Computed values

According to PET-OMAD-S+D3(BJ) (machine-learned potential), KAuCl₄ (#140) has a lowest optical phonon at the zone centre (negative if imaginary) of 18.84 cm⁻¹. At the PET-OMAD-S (machine-learned potential) level, CdIn₂ (#12) (remark: doubtful: it relaxed to a cell whose proportions differ from the given one's by over 8%) shows a lowest optical phonon at the zone centre (negative if imaginary) of 36.34 cm⁻¹. At the DFT (PBEsol) level, Ag₂CuSn (#11) shows a lowest optical phonon at the zone centre (negative if imaginary) of 70.39 cm⁻¹. According to PET-MAD-S 1.6 (machine-learned potential), WSi₃C₄ (#156) has a lowest optical phonon at the zone centre (negative if imaginary) of 112.0 cm⁻¹. At the PET-OMat-S (machine-learned potential) level, InCu₂Sb (#187) shows a lowest optical phonon at the zone centre (negative if imaginary) of 107.7 cm⁻¹. According to PET-MAD-S 1.6+D3(BJ) (machine-learned potential), BiSbSeTe2 (C2/m) has a lowest optical phonon at the zone centre (negative if imaginary) of 40.45 cm⁻¹. According to PET-MAD-S 1.6 (machine-learned potential), CdZnAsI (#160) has a lowest optical phonon at the zone centre (negative if imaginary) of 44.03 cm⁻¹. At the PET-OMat-S (machine-learned potential) level, NiCu4 (C2/m) shows a lowest optical phonon at the zone centre (negative if imaginary) of 139.8 cm⁻¹. According to MACE-MPA-0 (machine-learned potential), AgCu₂Sn (#11) has a lowest optical phonon at the zone centre (negative if imaginary) of 62.03 cm⁻¹. According to DFT (PBEsol), ScCu₂InO₄ (#12) has a lowest optical phonon at the zone centre (negative if imaginary) of 60.53 cm⁻¹. According to PET-OMat-S+D3(BJ) (machine-learned potential), ordered Sb₂S₁.₅Te₁.₅ (#8) has a lowest optical phonon at the zone centre (negative if imaginary) of 39.73 cm⁻¹. At the MACE-MPA-0+D3(BJ) (machine-learned potential) level, Hf₂ZrTi₂S₁₀ (#5) shows a lowest optical phonon at the zone centre (negative if imaginary) of 46.41 cm⁻¹. At the DFT-LDA level, PtNiTe₂ (#160) shows a lowest optical phonon at the zone centre (negative if imaginary) of 85.30 cm⁻¹. At the PET-OMAD-S (machine-learned potential) level, LiAlS₂ (#160) shows a lowest optical phonon at the zone centre (negative if imaginary) of 89.89 cm⁻¹. At the DFT (PBE) level, Mg₂SnSiN₄ (#82) shows a lowest optical phonon at the zone centre (negative if imaginary) of 223.9 cm⁻¹. According to PET-OMat-S (machine-learned potential), FeCoPtNi (#25) has a lowest optical phonon at the zone centre (negative if imaginary) of 112.2 cm⁻¹.